PBEsol ΔSCF on r²SCAN geometries predicts that a N(As)-Si(As) pair in GaAs (charge -1, atom: Si with 4 Ga at 2.37 to 2.42 Å, part of the defect) (remark: such values missed their lab check; one k-point can split like atoms by about 0.3 eV; the frozen core may make Si's shifts 10 to 20% too large; less sure, as charge may have moved towards the hole) has a core-level Si 2p binding-energy shift (relative to Si on Ga's site at charge +1) of -2.63 eV. r²SCAN predicts that an extra Na atom in borosilicate glass with four B to 15 Si (q = +1 e, Fermi level in mid-gap, arithmetic mean over the global-minimum sites of the cells) (remark: not checked against measurements; the glass is a bond-switching model) has a solution energy (against bulk Na) of -1.69 eV and a solution energy (against a free Na atom) of -2.77 eV. LAK ΔSCF on r²SCAN geometries predicts that the nearest metal to an H on metal at interstitial H (charge -1) in amorphous In-Ga-Zn oxide (In:Ga:Zn = 3:1:2) (remark: not checked against measurements; a learned potential made the glass; without the cell's charged background, about 0.2 eV higher per unit of positive charge; some sites include a lasting rearrangement of the glass; most sites probably have a lower form) has a core-level In 3d binding-energy shift (relative to its element's mean in the defect-free film, mean over 8 sites where that is In) of -0.08 eV, a core-level In 3d binding-energy shift (relative to its element's mean in the defect-free film, lowest of 8 sites where that is In) of -0.46 eV, a core-level In 3d binding-energy shift (relative to its element's mean in the defect-free film, highest of 8 sites where that is In) of 0.21 eV, a core-level In 3d binding-energy shift (relative to its element's mean in the defect-free film, mean over the 3 sites where it's bonded to 4 O and 1 H) of 0.05 eV and a core-level In 3d binding-energy shift (relative to its element's mean in the defect-free film, mean over the 5 sites where it's bonded to 5 O and 1 H) of -0.16 eV. RPBE ΔSCF on r²SCAN+rVV10 geometries gives a surface O atom (bonded to Ir, and to Mo of the adsorbate; 0.8 Å above the adsorbate-free surface's top heavy atom) beside intact adsorbed MoO2Cl2 on O-covered Ir(111) (0.25 ML, fcc sites, 2×2) (areal coverage of 0.98 per square nanometer) (remark: its lab check passed, but had no case like this; a bond of the surface opens) a core-level O 1s binding energy (from the Fermi level, calibrated to one measured line) of 529.84 eV. r²SCAN+rVV10 predicts that HCOOH on the (0001) face of hydroxylated hexagonal La2O3 with 10.0 OH/nm² (not dissociated, surface concentration 0.83E14 cm-2) (remark: one of several forms of this termination; the surface is metastable, as it has a lower form; at best metastable, as a reacted form is lower in r2SCAN+rVV10; a bond of the surface opens) has a net Bader charge on the adsorbate of -0.30 e and a vacuum level shift on adsorption of 0.36 eV. HSE gives H interstitial in amorphous Ga-Zn-O (Ga:Zn = 1:5) (150-atom supercell, sample 4, EF at the CBM, referenced to ½H2) (remark: a learned potential made the glass; the activation energy is too high, to judge by measurements) a lowest formation energy plus long-range migration barrier (charge +1) of 0.32 eV. rev-vdW-DF2//r²SCAN+rVV10 predicts that F/β-Ga2O3(010) (bare surface) (surface concentration 0.73E14 cm-2) (remark: not checked against measurements; the gap nearly closes, so it's sensitive to the cell and method; the surface is metastable, as it has a lower form) has an adsorption energy (negative if bound) of -4.15 eV and an adsorption energy (against half a free F2 molecule) of -2.98 eV. HSE06 (partly with r²SCAN force constants) + T-matrix and Boltzmann transport predicts that Fe(i) in ZnInGaO4 (#160) (ordered host, defect charge +3, spin moment 5 μB per defect, carrier scattering of phonons omitted, defect density 1E20/cm³, direction-averaged) (remark: the same calculation in r2SCAN missed its lab check on dopants that give free carriers; the defect's scattering is probably a little low; leaves out scattering by the defect's spin or reorientation; the real, disordered material conducts heat much less well) has a lattice thermal conductivity at 300 K (free paths limited by boundaries to 20 nm) of 4.26 W/(m K), a lattice thermal conductivity at 300 K (free paths limited by boundaries to 100 nm) of 6.50 W/(m K) and a lattice thermal conductivity at 300 K (free paths limited by boundaries to 1000 nm) of 10.6 W/(m K). ωB97M-V//ωB97X-D3(BJ) gives the gas-phase dissociation IrMeCl2⁻ → IrMeCl + Cl⁻ (remark: not checked against measurements; a ground state's spin is unsure) a dissociation energy at 0 K of 2.80 eV. HSE06 ΔSCF on r²SCAN+rVV10 geometries predicts that a C atom (bonded to 2 C and N) of intact adsorbed aniline on pristine GaN(10-10) (areal coverage of 1.01 per square nanometer) (remark: its lab check passed, but had no case like this; less sure, as electrons probably drifted into a level that the hole pulls down) has a core-level C 1s binding energy (from the vacuum level of the adsorbate-free surface, calibrated to one measured line) of 291.52 eV. GGA-PBEsol predicts that a single Mo adatom on two layers of pseudomorphic Pt on Ru(0001) (remark: the same calculation in r2SCAN+rVV10 missed its lab check on metal adatoms; the adatom is metastable, as it's lower once it enters or rearranges the surface; functionals disagree on its spin; the added element's arrangement is assumed) has an adsorption energy from the free atom (negative if bound) of -4.937 eV. detailed balance with unit sticking on rev-vdW-DF2 predicts that CpH adsorbed on Mo/N-terminated β-Mo2N(001) (remark: this method missed its lab check on binding energies) has a log10 of the desorption rate constant in s⁻¹ (200 °C) of -10.3, a log10 of the desorption rate constant in s⁻¹ (300 °C) of -5.3 and a log10 of the desorption rate constant in s⁻¹ (400 °C) of -1.7. rev-vdW-DF2 predicts that SiCl2I2 adsorbed on Si-terminated tetragonal MoSi2(112) (remark: this method missed its lab check; an adsorbate has partly split) has an adsorption energy (negative if bound) of -0.95 eV and a formation energy (against HCl(g), SiH4(g), HI(g) and H2(g)) of -3.82 eV. ωB97X-D3(BJ) predicts that gaseous BiF5⁺ (doublet, cation of: bismuth pentafluoride) has a shortest Bi-F distance (center to ligand) of 1.916 Å, a longest Bi-F distance (center to ligand) of 2.689 Å, a smallest F-Bi-F angle of 70 degrees and a largest F-Bi-F angle of 176 degrees. RPBE + Boltzmann transport gives beta-NiAl (remark: the same calculation in r2SCAN missed its lab check) an electron mean free path at 295 K, as ρλ over the phonon-limited resistivity of 12.5 nm and a current-weighted electron mean free path at 295 K of 17.5 nm. GGA-PBEsol gives Rh(301) surface (#225) (unreconstructed (100) vicinal) (remark: not checked against measurements) a work function of 4.82 eV. In experiments on Rh (Fm-3m), the work function is 5.03 eV (photoelectric). B2GP-PLYP-D3(BJ)//ωB97X-D3(BJ) predicts that the gas-phase dissociative electron attachment e⁻ + Te(OH)(OiPr) → Te(OH) + OiPr⁻ (remark: not checked against measurements) has a thermochemical threshold energy at 0 K of 0.71 eV. transition-state theory on r²SCAN+rVV10 gives (cyclopentadienyl)tris(dimethylamido)hafnium adsorbed on a full inhibitor layer of butanethiol (bound by BuSH → C4H9* + S* + ½ H2; 2.7 per nm²) on bare W(110) (1.48 nm² cell, gas at 10 Pa) (remark: not checked against measurements; with estimated vibrations) a log10 of the equilibrium fractional coverage by the intact molecule, ignoring reactions (250 °C) of -7.3. HSE06//r²SCAN+rVV10 gives Al2O3 (amorphous, OH-terminated, rearranged) with Cl substituted for OH at an areal density of 0.9 nm⁻² (simulation cell with a 1.11 nm² cross-section parallel to the surface) (remark: one patch of a glass that a learned potential made) a highest occupied level of the slab's upper half (relative to vacuum) of -7.02 eV and a lowest unoccupied level of the slab's upper half (relative to vacuum) of -1.72 eV. transition-state theory on r²SCAN+rVV10 gives tetrakis(ethylmethylamido)hafnium adsorbed on a full inhibitor layer of trimethoxy(propyl)silane (bound by Si(nPr)(OMe)3 + H* → SiC5H13O2* + CH4O; 2.5 per nm²), less one molecule per cell, on a-HfO2 with a surface OH coverage of 6.7 per nm² (at a gas pressure of 10 Pa, in a 1.19 nm² simulation cell) (remark: not checked against measurements; crowded by its periodic images; one patch of a glass that a learned potential made; with estimated vibrations) a log10 of the equilibrium fractional coverage by the intact molecule, ignoring reactions (250 °C) of -8.0. RPBE on r²SCAN+rVV10 geometries predicts that (111)-oriented polar orthorhombic HfO2 (space group Pca2_1) between short-circuited nitrogen-terminated MoN(0001) electrodes (thickness 6 cation planes, NiAs-structured MoN strained in plane to the ferroelectric, atomically sharp interfaces, monodomain, polarization with respect to the cubic fluorite phase) (remark: the same calculation in HSE06 missed its lab check; the electrode is strained by up to 5.9%; an electrode reconstructed) has an electron barrier (interface that the polarization points away from) of 3.11 eV, an electron barrier (interface that the polarization points toward) of 2.92 eV, a hole barrier (interface that the polarization points away from) of 1.40 eV and a hole barrier (interface that the polarization points toward) of 1.60 eV. ωB97X-D3(BJ) predicts that the vapor-phase conversion of SiH2I2 and AlCl3 into SiHClI2 and AlHCl2 by exchange of ligands has an activation entropy at 298 K and 1 bar (from separated reactants, singlet path) of -177.7 J/(mol K) and a zero-point contribution to the activation enthalpy (from separated reactants, singlet path) of 2.6 kJ/mol. HSE gives wurtzite GaN co-doped with Sr (8.33% of cation sites) and Ge (8.33% of cation sites) (σ = 0, single SQS configuration, Ga40Sr4Ge4N48) (remark: not checked against measurements) a lattice constant a of 3.241 Å and a lattice constant c of 5.269 Å. r²SCAN predicts that a free-standing (110) slab, 0.84 nm thick, of RuAl (#221) (number of atomic layers N = 4) (remark: magnetic here, unlike the bulk, perhaps spuriously; functionals differ widely on its moments) has a largest atomic magnetic moment of 0.35 μB, a lowest atomic magnetic moment (negative if opposed to the largest) of -0.01 μB and a net sum of the atomic magnetic moments (per 8-atom cell) of 0.84 μB. GGA-PBEsol predicts that the band of the antisymmetric Si-O stretch of O bonded to two Si (one mode per cell) at the reacting site after the step O-H* + Si(nPr)Cl3 → O-Si(nPr)Cl2* + HCl on OH-terminated amorphous SiO2 (4.1 OH nm⁻²) (cell covering 1.5 square nanometres) (remark: not checked against measurements; one small patch, and a learned potential made the glass; the product may have lower forms) has an infrared intensity (per cell, field normal to the surface) of 240 km/mol. CCSD(T)//ωB97X-D3(BJ) predicts that the gas-phase dissociation InCl(NH3) → In(NH3) + Cl (remark: not checked against measurements) has a bond dissociation energy at 0 K of 4.53 eV. HISS gives an O vacancy with 2 H added, near the interface between amorphous SiO2 and the amorphous InGaZnO4 beneath it (model 2) (5.7 Å into the a-SiO2 from interface 1) (remark: one site in one model; a metastable level in HSE06; the passivant doesn't stay bonded at the defect; the same calculation in HSE06 missed its lab check) a transition level above valence band of amorphous InGaZnO4 (+2/0) of 1.72 eV. scalar-relativistic r²SCAN gives a neutral Cd atom interacting with a neutral In atom in vacuum (lowest-energy state found, μ > 0 for In(δ+) polarity) a dipole moment (0.35 Å apart) of -0.50 D, a dipole moment (0.4 Å apart) of -0.50 D, a dipole moment (0.45 Å apart) of -0.59 D, a dipole moment (0.5 Å apart) of -0.75 D, a dipole moment (0.6 Å apart) of 0.29 D and a dipole moment (0.7 Å apart) of 0.27 D. PBE0-D3(BJ)//ωB97X-D3(BJ) predicts that electron attachment to an isolated Nb(OH)3 molecule with dissociation into neutral Nb(OH)2 and the OH⁻ anion (remark: not checked against measurements; a ground state's spin is unsure) has a thermochemical threshold energy at 0 K of 2.64 eV. rev-vdW-DF2 predicts that solid Ga(C5H11N)Cl3 (C5H11N has SMILES C1CCNCC1) (molecular crystal, space group P-1, 2 formula units per primitive cell) (remark: this method missed its lab check on differences between like compounds; probably too high, as the crystal has no thermal expansion or disorder) has a sublimation entropy at 298 K and 1 bar of 197 J/(mol K). r²SCAN + T-matrix and Boltzmann transport predicts that Ti on Al's site in zinc-blende AlAs (F-43m) (charge +1, no free-carrier scattering) (remark: this method missed its lab check on dopants that give free carriers; the defect's scattering is probably a little low) has a lattice thermal conductivity at 300 K (1e17 defects/cm³) of 100 W/(m K), a lattice thermal conductivity at 300 K (1e18 defects/cm³) of 98.5 W/(m K), a lattice thermal conductivity at 300 K (1e19 defects/cm³) of 84.4 W/(m K), a lattice thermal conductivity at 300 K (1e20 defects/cm³) of 44.9 W/(m K) and a lattice thermal conductivity at 300 K (1e21 defects/cm³) of 16.4 W/(m K). r²SCAN+rVV10 gives wurtzite AlN with Y on 8.33% of the cation sites, with the dopants filling whole columns along c (stress-free, Al44Y4N48 cell) a static permittivity perpendicular to c (at fixed strain) of 8.55 and a static permittivity along c (at fixed strain) of 9.88.